DFT results

| Crystal | Space group | Case | Method | Result |
|---|---|---|---|---|
| PtTiNb2S8 | No. 156 | +2.4% biaxial strain in the (0001) plane | HSE12s+SOC | DOS near EF (about ±0.4 eV) 0.338 states/eV per atom |
| SrCaHf2N4 | P4mm | +0.8% biaxial strain in the (001) plane | PBEsol | E(ε) − E(0) 1.313 meV/atom; mean biaxial stress (tension positive) 1.645 GPa |
| LaPtGe2Sn | No. 107 | - | r2SCAN+SOC | E_form -0.72 eV per atom |
| Na2KAt3 | P-3m1 | - | PBEsol | frequency of the lowest Γ-point optical mode (negative values denote imaginary frequencies) 33.15 cm^-1; ε∞ (isotropic average) 3.819; n_avg (long-wavelength limit, mean over directions) 1.954; signed birefringence (nε − nω) -0.002 |